First-principles data

Ge (Fd-3m) with In on 1.85% of the Ge sites (8.1×10²⁰ cm⁻³), periodic array of neutral dopants, at the undoped r2SCAN lattice, no spin-orbit coupling, conduction band edge taken at L by TASK on r2SCAN geometries (remark: the same calculation in HSE06 missed its lab check) → shift of the absorption onset to higher energy on adding as many holes to the rigid bands of the undoped host 0.735 eV, optical hole mass with EF shifted rigidly in the undoped host bands to give the same hole count 0.274 m_e, unscreened plasma energy of the undoped host in the rigid-band approximation at the same hole concentration 2.02 eV
Ti-substituted R3m InGaZnO4 (Ga-site fraction 6.25%, dopant density 7.7×10²⁰ cm⁻³), crystal with Ga and Zn in separate layers, periodic array of neutral dopants, at the undoped r2SCAN lattice, no spin-orbit coupling by TASK on r2SCAN geometries (remark: the same calculation in HSE06 missed its lab check; dopant states pin the Fermi level, so the carrier count is an estimate) → shift of the absorption onset to higher energy on filling the rigid bands of the undoped host with as many electrons 0.862 eV, Drude effective mass of the dopant-free host with as many conduction electrons, modelled with rigid bands 0.391 m_e, unscreened plasmon energy of the undoped host at matched electron density in the rigid-band approximation (RBA) 1.54 eV
Ge (Fd-3m) substitutionally doped with 1.4×10²¹ cm⁻³ Ga (3.12 at.%), periodic array of neutral dopants, at the undoped r2SCAN lattice, no spin-orbit coupling, conduction band edge taken at L by LAK on r2SCAN geometries (remark: the same calculation in HSE06 missed its lab check) → shift of the absorption onset to higher energy on adding as many holes to the rigid bands of the undoped host 0.877 eV, optical hole mass with EF shifted rigidly in the undoped host bands to give the same hole count 0.327 m_e, unscreened plasma energy of the undoped host in the rigid-band approximation at the same hole concentration 2.40 eV
Ga-substituted ZnO (P63mc, Zn-site dopant fraction 2.08%, dopant density 8.8×10²⁰ cm⁻³), periodic array of neutral dopants, at the undoped r2SCAN lattice, no spin-orbit coupling by HSE06 on r2SCAN geometries (remark: this method missed its lab check) → shift of the absorption onset to higher energy on filling the rigid bands of the undoped host with as many electrons 1.134 eV, Drude effective mass of the dopant-free host with as many conduction electrons, modelled with rigid bands 0.419 m_e, unscreened plasmon energy of the undoped host at matched electron density in the rigid-band approximation (RBA) 1.70 eV
InP (F-43m) with Mg on 3.12% of the In sites (6.1×10²⁰ cm⁻³), periodic array of neutral dopants, at the undoped r2SCAN+rVV10 lattice, no spin-orbit coupling by TASK on r2SCAN geometries (remark: the same calculation in HSE06 missed its lab check) → shift of the absorption onset to higher energy on adding as many holes to the rigid bands of the undoped host 0.329 eV, optical hole mass with EF shifted rigidly in the undoped host bands to give the same hole count 0.497 m_e, unscreened plasma energy of the undoped host in the rigid-band approximation at the same hole concentration 1.30 eV
InAs (space group F-43m) doped with 5.6×10²⁰ cm⁻³ Sn occupying 3.12% of the In sublattice, periodic array of neutral dopants, at the undoped r2SCAN+rVV10 lattice, no spin-orbit coupling by HSE06 on r2SCAN geometries (remark: this method missed its lab check) → shift of the absorption onset to higher energy on filling the rigid bands of the undoped host with as many electrons 1.467 eV, Drude effective mass of the dopant-free host with as many conduction electrons, modelled with rigid bands 0.230 m_e, unscreened plasmon energy of the undoped host at matched electron density in the rigid-band approximation (RBA) 1.83 eV
β-Ga2O3 (C2/m) with Ta on 8.33% of the Ga sites (3.2×10²¹ cm⁻³), periodic array of neutral dopants, site beside 6 O, at the undoped r2SCAN lattice, no spin-orbit coupling by LAK on r2SCAN geometries (remark: the same calculation in HSE06 missed its lab check; dopant states pin the Fermi level, so the carrier count is an estimate) → shift of the absorption onset to higher energy on filling the rigid bands of the undoped host with as many electrons 1.498 eV, Drude effective mass of the dopant-free host with as many conduction electrons, modelled with rigid bands 0.513 m_e, unscreened plasmon energy of the undoped host at matched electron density in the rigid-band approximation (RBA) 2.30 eV
InGaZnO4 (R3m) with La on 25% of the Zn sites (3.1×10²¹ cm⁻³), crystal with Ga and Zn in separate layers, periodic array of neutral dopants, at the undoped r2SCAN lattice, no spin-orbit coupling by r²SCAN (remark: the same calculation in HSE06 missed its lab check) → shift of the absorption onset to higher energy on filling the rigid bands of the undoped host with as many electrons 1.984 eV, Drude effective mass of the dopant-free host with as many conduction electrons, modelled with rigid bands 0.659 m_e, unscreened plasmon energy of the undoped host at matched electron density in the rigid-band approximation (RBA) 2.53 eV
Zr-doped ZnO (P63mc, 6.25% of Zn sites substituted, 2.6×10²¹ cm⁻³), periodic array of neutral dopants, at the undoped r2SCAN lattice, no spin-orbit coupling by HSE06 on r2SCAN geometries (remark: this method missed its lab check) → shift of the absorption onset to higher energy on filling the rigid bands of the undoped host with as many electrons 2.791 eV, Drude effective mass of the dopant-free host with as many conduction electrons, modelled with rigid bands 0.668 m_e, unscreened plasmon energy of the undoped host at matched electron density in the rigid-band approximation (RBA) 3.31 eV
antimony-doped In2O3 (Ia-3) containing 9.5×10²⁰ cm⁻³ of substitutional Sb_In (3.12% of that sublattice), periodic array of neutral dopants, site beside 6 O, at the undoped r2SCAN lattice, site symmetry -3, no spin-orbit coupling by r²SCAN (remark: the same calculation in HSE06 missed its lab check; another form is close in energy, and other methods may prefer it) → shift of the absorption onset to higher energy on filling the rigid bands of the undoped host with as many electrons 1.716 eV, Drude effective mass of the dopant-free host with as many conduction electrons, modelled with rigid bands 0.463 m_e, unscreened plasmon energy of the undoped host at matched electron density in the rigid-band approximation (RBA) 2.38 eV
fluorine-doped In2O3 (Ia-3) containing 9.5×10²⁰ cm⁻³ of substitutional F_O (2.08% of that sublattice), periodic array of neutral dopants, at the undoped r2SCAN lattice, no spin-orbit coupling by HSE06 on r2SCAN geometries (remark: this method missed its lab check) → shift of the absorption onset to higher energy on filling the rigid bands of the undoped host with as many electrons 1.213 eV, Drude effective mass of the dopant-free host with as many conduction electrons, modelled with rigid bands 0.375 m_e, unscreened plasmon energy of the undoped host at matched electron density in the rigid-band approximation (RBA) 1.87 eV
GaAs (F-43m) with Si on 3.7% of the Ga sites (8.1×10²⁰ cm⁻³), periodic array of neutral dopants, at the undoped r2SCAN lattice, no spin-orbit coupling by r²SCAN (remark: the same calculation in HSE06 missed its lab check; the sampled k-points may miss some valleys) → optical gap widening in a charged cell of the undoped host with as many extra electrons and a uniform positive background 0.814 eV, optical effective mass of the undoped host with the same number of electrons added in a jellium background 0.204 m_e, unscreened plasma frequency of the undoped host with the same number of electrons in a jellium background 2.35 eV
InP (space group F-43m) doped with 7.3×10²⁰ cm⁻³ Sn occupying 3.7% of the In sublattice, periodic array of neutral dopants, at the undoped r2SCAN+rVV10 lattice, no spin-orbit coupling by r²SCAN (remark: the same calculation in HSE06 missed its lab check; the sampled k-points may miss some valleys) → optical gap widening in a charged cell of the undoped host with as many extra electrons and a uniform positive background 1.021 eV, optical effective mass of the undoped host with the same number of electrons added in a jellium background 0.276 m_e, unscreened plasma frequency of the undoped host with the same number of electrons in a jellium background 1.91 eV
InGaZnO4 (R3m) with Ta on 11.1% of the Ga sites (1.4×10²¹ cm⁻³), crystal with Ga and Zn in separate layers, periodic array of neutral dopants, at the undoped r2SCAN lattice, no spin-orbit coupling by LAK on r2SCAN geometries (remark: the same calculation in HSE06 missed its lab check) → shift of the absorption onset to higher energy on filling the rigid bands of the undoped host with as many electrons 1.854 eV, Drude effective mass of the dopant-free host with as many conduction electrons, modelled with rigid bands 0.627 m_e, unscreened plasmon energy of the undoped host at matched electron density in the rigid-band approximation (RBA) 2.45 eV
GaAs (space group F-43m) doped with 3.4×10²⁰ cm⁻³ Te occupying 1.56% of the As sublattice, periodic array of neutral dopants, at the undoped r2SCAN lattice, no spin-orbit coupling by LAK on r2SCAN geometries (remark: the same calculation in HSE06 missed its lab check) → shift of the absorption onset to higher energy on filling the rigid bands of the undoped host with as many electrons 0.524 eV, Drude effective mass of the dopant-free host with as many conduction electrons, modelled with rigid bands 0.191 m_e, unscreened plasmon energy of the undoped host at matched electron density in the rigid-band approximation (RBA) 1.58 eV
ZnO (P63mc) with Nb on 6.25% of the Zn sites (2.6×10²¹ cm⁻³), periodic array of neutral dopants, at the undoped r2SCAN lattice, no spin-orbit coupling by TASK on r2SCAN geometries (remark: the same calculation in HSE06 missed its lab check) → shift of the absorption onset to higher energy on filling the rigid bands of the undoped host with as many electrons 1.948 eV, Drude effective mass of the dopant-free host with as many conduction electrons, modelled with rigid bands 0.559 m_e, unscreened plasmon energy of the undoped host at matched electron density in the rigid-band approximation (RBA) 2.55 eV
In2O3:Hf (Ia-3, 6.25% of In sites, [Hf] = 1.9×10²¹ cm⁻³), periodic array of neutral dopants, site beside 6 O, at the undoped r2SCAN lattice, site symmetry 2, no spin-orbit coupling by r²SCAN (remark: the same calculation in HSE06 missed its lab check; another form is close in energy, and other methods may prefer it) → shift of the absorption onset to higher energy on filling the rigid bands of the undoped host with as many electrons 1.716 eV, Drude effective mass of the dopant-free host with as many conduction electrons, modelled with rigid bands 0.463 m_e, unscreened plasmon energy of the undoped host at matched electron density in the rigid-band approximation (RBA) 2.38 eV
GaN (P63mc) with Ge on 2.78% of the Ga sites (1.2×10²¹ cm⁻³), periodic array of neutral dopants, at the undoped r2SCAN lattice, no spin-orbit coupling by r²SCAN (remark: the same calculation in HSE06 missed its lab check) → shift of the absorption onset to higher energy on filling the rigid bands of the undoped host with as many electrons 1.526 eV, Drude effective mass of the dopant-free host with as many conduction electrons, modelled with rigid bands 0.463 m_e, unscreened plasmon energy of the undoped host at matched electron density in the rigid-band approximation (RBA) 1.91 eV
crystalline InP (F-43m) containing 6.25 Si_P impurities per hundred P sites (1.2×10²¹ cm⁻³), periodic array of neutral dopants, at the undoped r2SCAN+rVV10 lattice, no spin-orbit coupling by LAK on r2SCAN geometries (remark: the same calculation in HSE06 missed its lab check) → shift of the absorption onset to higher energy on adding as many holes to the rigid bands of the undoped host 0.461 eV, optical hole mass with EF shifted rigidly in the undoped host bands to give the same hole count 0.575 m_e, unscreened plasma energy of the undoped host in the rigid-band approximation at the same hole concentration 1.71 eV
GaAs (F-43m) with Si on 6.25% of the As sites (1.4×10²¹ cm⁻³), periodic array of neutral dopants, at the undoped r2SCAN lattice, no spin-orbit coupling by TASK on r2SCAN geometries (remark: the same calculation in HSE06 missed its lab check) → energy upshift ΔE of the fundamental absorption edge 0.629 eV, hole Drude effective mass 0.415 m_e, ħω_p 2.13 eV
InAs (F-43m) with C on 6.25% of the As sites (1.1×10²¹ cm⁻³), periodic array of neutral dopants, at the undoped r2SCAN+rVV10 lattice, no spin-orbit coupling by HSE06 on r2SCAN geometries (remark: this method missed its lab check) → shift of the absorption onset to higher energy on adding as many holes to the rigid bands of the undoped host 0.592 eV, optical hole mass with EF shifted rigidly in the undoped host bands to give the same hole count 0.477 m_e, unscreened plasma energy of the undoped host in the rigid-band approximation at the same hole concentration 1.79 eV
Ge (Fd-3m) with P on 0.463% of the Ge sites (2.0×10²⁰ cm⁻³), periodic array of neutral dopants, at the undoped r2SCAN lattice, no spin-orbit coupling, conduction band edge taken at L by TASK on r2SCAN geometries (remark: the same calculation in HSE06 missed its lab check) → shift of the absorption onset to higher energy on filling the rigid bands of the undoped host with as many electrons 0.299 eV, Drude effective mass of the dopant-free host with as many conduction electrons, modelled with rigid bands 0.140 m_e, unscreened plasmon energy of the undoped host at matched electron density in the rigid-band approximation (RBA) 1.41 eV
tantalum-doped In2O3 (Ia-3) containing 9.5×10²⁰ cm⁻³ of substitutional Ta_In (3.12% of that sublattice), periodic array of neutral dopants, site beside 6 O, at the undoped r2SCAN lattice, site symmetry 2, no spin-orbit coupling by HSE06 on r2SCAN geometries (remark: this method missed its lab check; another form is close in energy, and other methods may prefer it) → shift of the absorption onset to higher energy on filling the rigid bands of the undoped host with as many electrons 1.735 eV, Drude effective mass of the dopant-free host with as many conduction electrons, modelled with rigid bands 0.440 m_e, unscreened plasmon energy of the undoped host at matched electron density in the rigid-band approximation (RBA) 2.45 eV
InAs (space group F-43m) doped with 5.6×10²⁰ cm⁻³ Se occupying 3.12% of the As sublattice, periodic array of neutral dopants, at the undoped r2SCAN+rVV10 lattice, no spin-orbit coupling by LAK on r2SCAN geometries (remark: the same calculation in HSE06 missed its lab check; the sampled k-points may miss some valleys) → optical gap widening in a charged cell of the undoped host with as many extra electrons and a uniform positive background 1.282 eV, optical effective mass of the undoped host with the same number of electrons added in a jellium background 0.251 m_e, unscreened plasma frequency of the undoped host with the same number of electrons in a jellium background 1.75 eV